Computed values

- Rh3NiAl6 (P3m1): DFT-PBEsol formation energy per atom -0.76 eV atom⁻¹